| formula | symmetry | theory | share of the lattice thermal conductivity that is tunnelling between modes at 300 K by the Boltzmann equation in r2SCAN [%] | ratio of the best direction's lattice thermal conductivity to the worst's at 300 K by the Boltzmann equation in r2SCAN | lattice thermal conductivity in its worst direction at 300 K by the Boltzmann equation in r2SCAN [W/(m K)] | mean width of the phonons, as a share of their frequency, at 300 K by the Boltzmann equation in r2SCAN [%] | mean lattice thermal conductivity at 300 K by the Boltzmann equation in r2SCAN [W/(m K)] | mean lattice thermal conductivity in r2SCAN at 300 K in grains of 20 nm [W/(m K)] |
|---|---|---|---|---|---|---|---|---|
| Rb2CdO2 | Pbcn | Boltzmann equation in r2SCAN | 21.00 | 1.71 | 0.93 | 5.40 | 1.21 | 0.84 |